First-principles data

Q: What does r2SCAN+rVV10 give for TeS$_2$ (C2) (non-spin-polarized)?
A: The formation energy is 0.05 eV/atom.

Q: What does r2SCAN+rVV10 give for Ba$_3$Mn$_4$Zn$_4$As$_4$Te$_5$ (P4$_2$/mmc)?
A: The shear modulus is 26 GPa and the Young's modulus is 67 GPa.

Task: estimate the DFT-r2SCAN result for intermetallic Hf$_{12}$Re$_3$Ir$_{49}$ (Fm-3m).
Answer: volume 15.1 Å³/atom

Q: What does DFT-HSE06 give for YCo2ScO6 (P31m)?
A: The calculated least direct gap is 1.92 eV.

Q: What does DFT-r2SCAN give for Fe8Sn (R-3)?
A: The formation energy is 0.02 eV/atom.

Task: estimate the a photovoltaic cell's simulation (drift-diffusion, with HSE06's gap and AMSET on r2SCAN's bands) result for AgMgZnInTe4 (I-4) (light: sun, lifetime: 1, gap: HSE06, bands: semilocal).
Answer: cell efficiency in sunlight 18.6 %, open-circuit voltage in sunlight 0.86 V, short-circuit current per watt in sunlight 272 mA/W and fill factor in sunlight 79 %

Q: What does DFT-r2SCAN give for the vanadium nickel silicide VNiSi$_2$ (P2$_1$/m)?
A: The formation energy is -0.28 eV/atom.

Task: estimate the DFT-r2SCAN result for the manganese aluminum silicide Mn$_5$Al$_2$Si$_3$ (Cmmm).
Answer: volume 12.6 Å³/atom